Simulation summary

[AM05] face-centered cubic gold, ε_biax = +1.5% in the (111) plane, all other strains zero: D(E) averaged from about 0.2 eV below to about 0.2 eV above E_F = 0.296 states/eV per atom, mean magnitude of the group velocity on the Fermi surface = 13.13 10⁵ m/s
[DFT-r2SCAN] C10H8I2N2Pt [C2/c, monoclinic], under an applied pressure of 6 GPa: hole effective mass (harmonic mean over directions) = 1.865 m_0